{"formula": "gas-phase dissociative electron attachment e⁻ + Al(allyl) → Al⁻ + allyl", "xc": "r²SCAN-D4//ωB97X-D3(BJ)", "remark": "not checked against measurements", "0 K thermochemical threshold energy [eV]": 1.97}
{"formula": "gas-phase dissociative ionization e⁻ + Fe(CO)3(CNMe) → Fe(CO)2(CNMe) + CO⁺ + 2 e⁻", "case": "CNMe: methyl isocyanide", "xc": "PBE0-D3(BJ)//ωB97X-D3(BJ)", "remark": "not checked against measurements; the double hybrid and the other functionals disagree; a ground state's spin is unsure", "0 K thermochemical threshold energy [eV]": 15.42}
{"formula": "gas-phase ion-pair formation e⁻ + [Cu(iPr-amd)]2 → Cu(iPr-amd)⁺ + Cu(iPr-amd)⁻ (rearranged) + e⁻", "case": "iPr-amd: N,N'-diisopropylacetamidinato", "xc": "PBE0-D3(BJ)//ωB97X-D3(BJ)", "remark": "not checked against measurements", "0 K thermochemical threshold energy [eV]": 9.93}
{"formula": "the gas-phase dissociative ionization e⁻ + MgCl(NMe2) → Mg(NMe2) + Cl⁺ + 2 e⁻", "xc": "CCSD(T)//ωB97X-D3(BJ)", "remark": "not checked against measurements", "0 K thermochemical threshold energy [eV]": 17.73}
{"formula": "gas-phase dissociative electron attachment e⁻ + ReO(NMe2) → Re(NMe2) + O⁻", "xc": "B2GP-PLYP-D3(BJ)//ωB97X-D3(BJ)", "remark": "not checked against measurements", "0 K thermochemical threshold energy [eV]": 5.75}
{"formula": "NCO⁻ + ScCl2 fragmentation channel in DEA to gaseous ScCl2(NCO)", "xc": "CCSD(T)//ωB97X-D3(BJ)", "remark": "not checked against measurements", "0 K thermochemical threshold energy [eV]": 2.03}
{"formula": "gas-phase dissociative ionization e⁻ + n-C3F7I → CF2ICF2 + CF3⁺ + 2 e⁻", "case": "parent molecule: heptafluoro-1-iodopropane", "xc": "B2GP-PLYP-D3(BJ)//ωB97X-D3(BJ)", "remark": "this method's mean absolute error is over its lab check's limit", "0 K thermochemical threshold energy [eV]": 12.78}
{"formula": "electron-impact ion-pair formation from gas-phase RhOI giving RhI⁺ and O⁻", "xc": "B2GP-PLYP-D3(BJ)//ωB97X-D3(BJ)", "remark": "not checked against measurements; includes a large, rough spin-orbit shift; a ground state's spin is unsure", "0 K thermochemical threshold energy [eV]": 10.95}
{"formula": "gas-phase dissociative ionization e⁻ + BCl(NEtMe) → BCl⁺ + NEtMe + 2 e⁻", "xc": "PBE0-D3(BJ)//ωB97X-D3(BJ)", "remark": "not checked against measurements", "0 K thermochemical threshold energy [eV]": 13.56}
{"formula": "the gas-phase dissociative electron attachment e⁻ + SbMe2(iPr) → SbMe2 + iPr⁻", "xc": "PBE0-D3(BJ)//ωB97X-D3(BJ)", "remark": "not checked against measurements", "0 K thermochemical threshold energy [eV]": 2.55}
{"formula": "electron-induced loss of a singly charged oxygen cation from gas-phase Ti(O)H leaving neutral TiH and 2 free electrons", "xc": "CCSD(T)//ωB97X-D3(BJ)", "remark": "not checked against measurements; a large triples correction", "0 K thermochemical threshold energy [eV]": 20.76}
{"formula": "electron-impact ion-pair formation from gas-phase TaO(OH) giving Ta(OH)⁺ and O⁻", "xc": "B2GP-PLYP-D3(BJ)//ωB97X-D3(BJ)", "remark": "not checked against measurements; a ground state's spin is unsure", "0 K thermochemical threshold energy [eV]": 13.72}
{"formula": "gas-phase dissociative electron attachment e⁻ + ZnF(acac) → Zn(acac) + F⁻", "case": "acac: acetylacetonato", "xc": "ωB97M-V//ωB97X-D3(BJ)", "remark": "not checked against measurements", "0 K thermochemical threshold energy [eV]": 1.99}
{"formula": "RuF4⁺ formation from gas-phase RuOF4 (e⁻ + RuOF4 → RuF4⁺ + O + 2e⁻)", "xc": "ωB97M-V//ωB97X-D3(BJ)", "remark": "not checked against measurements; unsure, as CCSD(T) disagrees; a ground state's spin is unsure", "0 K thermochemical threshold energy [eV]": 14.79}
{"formula": "the gas-phase dissociative ionization e⁻ + TaCl2Br → TaCl2 + Br⁺ + 2 e⁻", "xc": "PBE0-D3(BJ)//ωB97X-D3(BJ)", "remark": "not checked against measurements; a ground state's spin is unsure", "0 K thermochemical threshold energy [eV]": 15.81}
{"formula": "the gas-phase dissociative electron attachment e⁻ + TaCl2Br → TaCl2⁻ + Br", "xc": "PBE0-D3(BJ)//ωB97X-D3(BJ)", "remark": "not checked against measurements; a ground state's spin is unsure", "0 K thermochemical threshold energy [eV]": 2.72}
{"formula": "the gas-phase dissociative electron attachment e⁻ + TiH2F2 → TiH2F + F⁻", "xc": "PBE0-D3(BJ)//ωB97X-D3(BJ)", "remark": "not checked against measurements", "0 K thermochemical threshold energy [eV]": 2.75}
{"formula": "gas-phase dissociative electron attachment e⁻ + Ag(PMe3) → Ag⁻ + PMe3", "xc": "PBE0-D3(BJ)//ωB97X-D3(BJ)", "remark": "not checked against measurements", "0 K thermochemical threshold energy [eV]": -0.58}
{"formula": "electron-impact ion-pair formation from gas-phase SiF2Cl2 giving SiF2Cl⁺ and Cl⁻", "xc": "r²SCAN-D4//ωB97X-D3(BJ)", "remark": "not checked against measurements", "0 K thermochemical threshold energy [eV]": 9.93}
{"formula": "the gas-phase ion-pair formation e⁻ + SeCl(OiPr) → Se(OiPr)⁺ + Cl⁻ + e⁻", "xc": "ωB97M-V//ωB97X-D3(BJ)", "remark": "not checked against measurements", "0 K thermochemical threshold energy [eV]": 7.43}
{"formula": "the gas-phase dissociative ionization e⁻ + BCl2(NCO) → BCl2 + NCO⁺ + 2 e⁻", "xc": "r²SCAN-D4//ωB97X-D3(BJ)", "remark": "not checked against measurements", "0 K thermochemical threshold energy [eV]": 17.18}
{"formula": "TiCl2(NCO)⁺ formation from gas-phase TiCl3(NCO) (e⁻ + TiCl3(NCO) → TiCl2(NCO)⁺ + Cl + 2e⁻)", "xc": "ωB97M-V//ωB97X-D3(BJ)", "remark": "not checked against measurements", "0 K thermochemical threshold energy [eV]": 12.56}
{"formula": "SiHClBr⁺ formation from gas-phase SiHClBrI (e⁻ + SiHClBrI → SiHClBr⁺ + I + 2e⁻)", "xc": "B2GP-PLYP-D3(BJ)//ωB97X-D3(BJ)", "remark": "not checked against measurements", "0 K thermochemical threshold energy [eV]": 10.75}
{"formula": "electron-induced loss of a singly charged oxygen cation from gas-phase HfO(OH) leaving neutral Hf(OH) and 2 free electrons", "xc": "r²SCAN-D4//ωB97X-D3(BJ)", "remark": "not checked against measurements", "0 K thermochemical threshold energy [eV]": 21.44}